Simulation summary

[HSE06] monoclinic HfO2 (space group P21/c), Y on Hf's site next to a vacancy of O, in its lowest form at each charge (remark: the supercell may bias an open shell's anisotropy; its two charges lie on unlike sites or axes; not checked against measurements): defect level E(+1/0) − Ev, hydrostatic strain with ΔV/V₀ = -1.5% = 3.877 eV, defect level E(+1/0) − Ev, hydrostatic strain with ΔV/V₀ = +1.5% = 3.911 eV, Fermi level above EV at which the stable charge state changes between +1 and 0, with -2% biaxial strain in the (001) plane = 3.921 eV, Fermi level above EV at which the stable charge state changes between +1 and 0, with +2% biaxial strain in the (001) plane = 3.915 eV, Fermi level above EV at which the stable charge state changes between +1 and 0, at -1% strain under uniaxial stress along [100] = 3.915 eV, Fermi level above EV at which the stable charge state changes between +1 and 0, at +1% strain under uniaxial stress along [100] = 3.863 eV
[HSE06] zinc-blende ZnSe (space group F-43m), vacancy of Zn next to a vacancy of Zn, in its lowest form at each charge (remark: the pair may not be bound; not checked against measurements): defect level E(-3/-4) − Ev, hydrostatic strain with ΔV/V₀ = -1.5% = 2.270 eV, defect level E(-3/-4) − Ev, hydrostatic strain with ΔV/V₀ = +1.5% = 2.232 eV, Ev-referenced -3/-4 charge-state transition energy at -2% biaxial strain in the (001) plane, most favourable orientation = 2.227 eV, Ev-referenced -3/-4 charge-state transition energy at +2% biaxial strain in the (001) plane, most favourable orientation = 2.131 eV, defect level E(-3/-4) − Ev in the most stable orientation, uniaxially stressed along [110] to -1% strain = 2.228 eV, defect level E(-3/-4) − Ev in the most stable orientation, uniaxially stressed along [110] to +1% strain = 2.231 eV
[HSE06] diamond cubic silicon (space group Fd3̄m, no. 227), substitutional gold adjacent to substitutional tin, most stable geometry for each charge state (remark: the spin is unsure): defect level E(+1/0) − Ev, hydrostatic strain with ΔV/V₀ = -1.5% = 0.341 eV, defect level E(+1/0) − Ev, hydrostatic strain with ΔV/V₀ = +1.5% = 0.338 eV, Ev-referenced +1/0 charge-state transition energy at -2% biaxial strain in the (001) plane, most favourable orientation = 0.346 eV, Ev-referenced +1/0 charge-state transition energy at +2% biaxial strain in the (001) plane, most favourable orientation = 0.153 eV, defect level E(+1/0) − Ev in the most stable orientation, uniaxially stressed along [110] to -1% strain = 0.260 eV, defect level E(+1/0) − Ev in the most stable orientation, uniaxially stressed along [110] to +1% strain = 0.315 eV